amorphous InGaZnO4 (cooled at 270 K/ps), O atom (of a hydroxyl; neighbours Ga at 1.93 Å (which has 4 O), In at 2.35 Å (6 O); H at 0.975 Å; 0.97 Å from the defect) at interstitial H (charge +1; as a hydroxyl; nearest metals Ga at 2.4 Å, In at 2.6 Å, In at 2.8 Å, Zn at 2.9 Å and Ga at 3.1 Å), 1 eV broadening, energy scale calibrated to ZnO's measured peak / r2SCAN with a full core hole (remark: such values missed their lab check; a learned potential made the glass) / X-ray absorption onset E_onset at the O K edge (0.25 Mb criterion) 533.74 eV / O K-edge absorption centroid position in the 528–548 eV window 538.82 eV / O K-edge XAS peak position (only peak) 535.5 eV